First-principles data

[r²SCAN] Ti3Cu (P4/mmm): E_f = -0.05 eV atom⁻¹
[r²SCAN] monoclinic CaHfGeO5 (C2/c): E_f = -3.01 eV atom⁻¹